DFT results

formula & case & functional & remark & result \\
\hline
hydroxylated ($\bar{1}$11) face of monoclinic-phase HfO$_2$ with singly coordinated OH at 2.3 nm⁻² and bridging OH at 2.3 nm⁻² & those unreacted O-H bonds that were held in place (4 per cell) around the step O-H* + Ru(EtCp)(dmpd) → O-Ru(EtCp)* + Hdmpd (dmpd = 2,4-dimethylpentadienyl), 1.3 nm² cell & finite-field PBEsol & not checked against measurements; the product may have lower forms; each bond is taken as a local mode & post-reaction IR intensity summed over their stretching modes, with the field perpendicular to the surface 61 km/mol \\
otherwise H-covered Ge(110) & those unreacted Ge-H bonds that were held in place (9 per cell) around the step SiH3* → SiH* + H2(g) (at two bonded surface atoms (Ge-SiH3 and Ge-H)), 1.4 nm² cell & finite-field PBEsol & not checked against measurements; the product may have lower forms; each bond is taken as a local mode & post-reaction IR intensity summed over their stretching modes, with the field perpendicular to the surface 101 km/mol \\
Si(100)-(2×1), with one H on each dimer atom & those unreacted Si-H bonds that were held in place (5 per cell) around the step Si-H* + CoCp2 → Si-C5H5* + CoH(C5H5), 1.2 nm² cell & finite-field PBEsol & not checked against measurements; each bond is taken as a local mode & ΣI_IR of their stretches (before the step, E ∥ surface normal) 68 km/mol \\
amorphous SiO$_2$ with a surface OH density of 4.1 nm⁻² & those unreacted O-H bonds that were held in place (1 per cell) around the step O-H* + SiMe3Cl → O-SiMe3* + HCl, 1.5 nm² cell & finite-field PBEsol & not checked against measurements; one small patch, and a learned potential made the glass; the product may have lower forms; each bond is taken as a local mode & post-reaction IR intensity summed over their stretching modes, with the field perpendicular to the surface 5 km/mol \\